{"compound": "[Fe(C6H5O7)(OH)(H2O)2]²⁻ dissolved in water", "system": "octahedral, quintet, ligand bound by 1 alcohol OH and 2 carboxyl O, protonated at coordinated alcohol O; ligand, in any protonation state: citrate", "method": "ωB97M-V/SMD//B3LYP-D4 with no outer waters", "intrinsic atomic orbital charge on Fe [e]": 1.38, "intrinsic atomic orbital charge on the citrate ligand [e]": -2.71, "mean intrinsic atomic orbital charge per water ligand [e]": 0.06, "intrinsic atomic orbital charge on the hydroxide ligand [e]": -0.79, "intrinsic atomic orbital charge on the most positive H [e]": 0.428, "spin population on Fe": 3.76}